{"formula": "rhombohedral BaTi4Se8", "sg": "R-3m", "xc": "r2SCAN+rVV10", "net magnetization [μB per atom]": 0.15}
{"formula": "SrPuRuO6", "sg": "P-31c", "xc": "r²SCAN", "net magnetization [μB per atom]": 0.00}
{"formula": "monoclinic CuAu2Br6", "sg": "P2_1/c", "xc": "r2SCAN+rVV10", "net magnetization [μB per atom]": 0.00}
{"formula": "hexagonal Mg2MnNi3", "sg": "P6_3/mmc", "xc": "r²SCAN", "net magnetization [μB per atom]": 0.67}
{"formula": "orthorhombic VIrP", "sg": "Pnma", "xc": "r²SCAN", "net magnetization [μB per atom]": 0.00}
{"formula": "Sr2ScZrO6", "sg": "P21/c", "xc": "r²SCAN", "net magnetization [μB per atom]": 0.10}
{"formula": "orthorhombic Ti3Pt4In", "sg": "Pmma", "xc": "r²SCAN", "net magnetization [μB per atom]": 0.00}
{"formula": "trigonal RbInVCl6", "sg": "P-31c", "xc": "r2SCAN+U+rVV10", "net magnetization [μB per atom]": 0.00}